First-principles data

* (010) SrAg2GaSn surface (space group Imm2, No. 44), 9.0 Å thick film: r²SCAN+SOC DOS within ~0.2 eV of EF 0.538 states/eV per atom
* Mg2Ga (space group P63/mmc), (0001) surface, 21.6 Å film: optB86b-vdW DOS within ~0.2 eV of EF 0.383 states/eV per atom